Calculated properties

Task: estimate the r2SCAN+rVV10 result for BaZnTh2N4 (space group P-3m1).
Answer: net spin moment 0.00 Bohr magnetons per atom